{"compound": "Ti_3 cluster on Si(111):H with each top-layer Si atom bonded to one H", "system": "lowest form found, including any reaction with the surface", "method": "DFT (PBEsol)", "remark": "the same calculation in r2SCAN+rVV10 missed its lab check; it reacts with the surface, and a lower structure may well be missing", "per-atom dissociation energy of the supported cluster into isolated adatoms [eV]": 1.49, "energy per atom relative to the bulk metal [eV]": 0.82, "per-atom atomisation energy of the adsorbed cluster into gas-phase atoms, leaving the clean slab [eV]": 5.00}
{"compound": "Cu_3/TiN(100) (clean surface)", "system": "lowest form found, unreacted with the surface", "method": "DFT (PBEsol)", "remark": "the same calculation in r2SCAN+rVV10 missed its lab check", "per-atom dissociation energy of the supported cluster into isolated adatoms [eV]": 0.72, "single-atom removal energy, referenced to an isolated adatom on the surface [eV]": 0.98, "energy per atom relative to the bulk metal [eV]": 1.44, "per-atom atomisation energy of the adsorbed cluster into gas-phase atoms, leaving the clean slab [eV]": 2.64}